Computed values

Ba4Ge3O10 (space group I4/mmm), -1.5% uniaxial strain along [110]
functional: rigid-ion Morse (force field)
energy difference ΔE with respect to the unstrained lattice: 2.114 meV atom⁻¹
uniaxial normal stress (compression negative): -3.525 GPa

I8BrCl3 (space group P1), -1.5% biaxial strain in the (100) plane
functional: r²SCAN+D3(BJ)
energy difference ΔE with respect to the unstrained lattice: 0.915 meV atom⁻¹
mean in-plane normal stress in the tension-positive convention: -0.254 GPa

LuP2Ti2Zr (space group #107), +1.5% biaxial strain in the (001) plane, other dimensions held
functional: MACE-MPA-0 (machine-learned potential)
energy difference ΔE with respect to the unstrained lattice: 8.365 meV atom⁻¹
mean in-plane normal stress in the tension-positive convention: 4.995 GPa

F6KRhSr (space group #149), +1% biaxial strain in the (11-20) plane
functional: r²SCAN
energy difference ΔE with respect to the unstrained lattice: 0.582 meV atom⁻¹
mean in-plane normal stress in the tension-positive convention: 0.560 GPa